Crystal & Symmetry & Functional & Result \\
\hline
Np(BF4)3 & P63/m & r²SCAN+U & magnetisation 0.22 T \\
orthorhombic Cl6IrRb2Tl & Pmmn, No. 59 & r²SCAN+rVV10 & energy above hull 37 meV/atom; cohesive energy 3.42 eV/atom; density 4.42 g/cm³; formation energy with spin-orbit coupling -1.460 eV/atom \\
hexagonal Cu2LaSi & P63/mmc, No. 194 & r2SCAN & calculated band gap 0.00 eV \\
tetragonal MgMnPd2 & P4/mmm, No. 123 & r2SCAN & electrons per atom (filled shells, Mn 3d) 5.4; band centre from the Fermi level (filled shells, Mn 3d) -3.56 eV; electrons per atom (filled shells, Pd 4d) 9.5; band centre from the Fermi level (filled shells, Pd 4d) -3.46 eV \\
Ba3FeRhO6 & R-3c & r²SCAN+U & net moment 0.00 μB/atom \\
tetragonal Al8Cu4Tm & I4/mmm, No. 139 & r2SCAN & mean Bader basin volume (Tm) 16.0 Å³; mean Bader basin volume (Cu) 18.5 Å³; mean Bader basin volume (Al) 12.9 Å³ \\
orthorhombic Ba2OS3Ta & Immm, No. 71 & r2SCAN & unscreened plasma energy of free electrons 2.62 eV; least unscreened plasma energy over polarisations 0.58 eV; lowest plasmon 1.54 eV; interband onset 1.13 eV; width of clear window above plasmon 0.80 eV; sunlight absorbed by an opaque piece 73 % \\
tetragonal AgNVZr2 & P4/mmm, No. 123 & r2SCAN & electrons per atom (filled shells, N 2p) 4.1; band centre from the Fermi level (filled shells, N 2p) -5.21 eV \\